r²SCAN+rVV10 gives Fe substituting for Rh in RhP3 [Im-3] (1 in 8) an electronic DOS in a window of about ±0.4 eV centered on the Fermi energy of 0.130 states/eV per atom.